Computed values

r²SCAN+rVV10 gives the initially bare amorphous HfO2 surface at an adsorbed HCl coverage of 10.0 nm⁻² (1.20 nm² surface cell) (remark: a rebuilt layer, which a real surface needn't reach; one patch of a glass that a learned potential made) an energy of the highest occupied electronic state in the slab's upper half, with the vacuum level at zero of -8.05 eV and a LUMO level of the upper half of the slab relative to vacuum of -3.66 eV.